When Cd5TeS4 [I-4] (carriers: holes) is calculated with HSE06, the smallest principal hole effective mass (HSE06) is 0.99 mₑ, the largest eigenvalue of the HSE06 hole effective mass tensor is 1.11 mₑ, the assured DOS mass md* for holes from HSE06 is 0.97 mₑ, the valence band complexity factor Nv*K* from HSE06 is 0.9, the assured HSE06 complexity factor for holes is 0.9 and the minimum vertical separation between the two highest valence bands near the VBM (HSE06) is 0.04 eV.
We ran HSE06 on Hg3TeS2 [C2] (carriers: holes) and found that its smallest principal hole effective mass (HSE06) is 0.40 mₑ, its largest eigenvalue of the HSE06 hole effective mass tensor is 4.43 mₑ, its assured DOS mass md* for holes from HSE06 is 0.77 mₑ, its valence band complexity factor Nv*K* from HSE06 is 1.2, its assured HSE06 complexity factor for holes is 1.2 and its minimum vertical separation between the two highest valence bands near the VBM (HSE06) is 0.27 eV.
We ran HSE06 on In2AgSbTe2 [Cm, #8] (carriers: holes) and found that its smallest principal hole effective mass (HSE06) is 0.21 mₑ, its largest eigenvalue of the HSE06 hole effective mass tensor is 1.04 mₑ, its assured DOS mass md* for holes from HSE06 is 0.32 mₑ, its valence band complexity factor Nv*K* from HSE06 is 0.8, its assured HSE06 complexity factor for holes is 0.8 and its minimum vertical separation between the two highest valence bands near the VBM (HSE06) is 0.06 eV.
When MgAg2SiSe4 [Pc, #7] (carriers: holes) is calculated with HSE06, the smallest principal hole effective mass (HSE06) is 1.03 mₑ, the largest eigenvalue of the HSE06 hole effective mass tensor is 2.10 mₑ, the assured DOS mass md* for holes from HSE06 is 1.08 mₑ, the valence band complexity factor Nv*K* from HSE06 is 1.3, the assured HSE06 complexity factor for holes is 0.8 and the minimum vertical separation between the two highest valence bands near the VBM (HSE06) is 0.04 eV.